Compound	Case	Functional	Remark	Infrared intensity (per cell, field normal to the surface) [km/mol]
OH-terminated α-cristobalite SiO2(101) with 4.9 single Si-OH groups per nm²	band of the O-H stretch of weakly hydrogen-bonded OH bonded to Si (one mode per cell) at the reacting site before the step Zn-O-H* + Hf(NMe2)4 → Zn-O-Hf(NMe2)3* + HNMe2 (earlier: ZnMe2 binds at O-H and loses Me as CH4, then H2O replaces the grafted group's Me with OH, releasing CH4), 1.6 nm² surface cell	rev-vdW-DF2	not checked against measurements	17
bare amorphous InGaZnO4	band of the Al-C stretch of CH3 bonded to Al (mixed with the motion of the slab's own bonds; one mode per cell) at the reacting site after the step AlMe2* → AlMe* + Me* (earlier: AlMe3 monomer dissociates at its bond to Me), 1.2 nm² cell	r²SCAN+rVV10	not checked against measurements; one small patch, and a learned potential made the glass; the product may have lower forms	0.1
2×1-reconstructed (100) face of silicon with one hydrogen atom chemisorbed on every dimer atom	band of the antisymmetric C-H stretch of CH3 bonded to C (2 modes per cell) at the reacting site after the step Si-H* + Hf(NEtMe)4 → Si-NEtMe* + HfH(NEtMe)3, 1.2 nm² surface cell	PBEsol	not checked against measurements; the product may have lower forms	6.4
β-Si3N4(10-10) with 4.5 NH2 and 4.5 NH per nm²	band of the scissor of NH2 bonded to Si (one mode per cell) at the reacting site after the step N-H* + SiMe3(NMe2) → N-SiMe3* + HNMe2, 1.3 nm² cell	HSE06-D3(BJ)	not checked against measurements; the product may have lower forms	8.0